Calculated properties

Crystal	Space group	Functional	Result
Ca2ZrIr4Ga3	P-4m2	r2SCAN	resistivity–mean free path product along the worst axis 30.8 ×10⁻¹⁶ Ω m²
alluaudite-like AgNi3(HPO4)2(PO4)	-	r2SCAN+U	width of the fully spin-polarized energy window below the VBM 0.02 eV; opposite-spin CBM relative to the overall CBM 0.35 eV
KTl2TaSe4	I-42m	HSE06	calculated bandgap energy 2.81 eV
CsAsP2Se7	C2	r2SCAN+rVV10	me* 0.49 m_e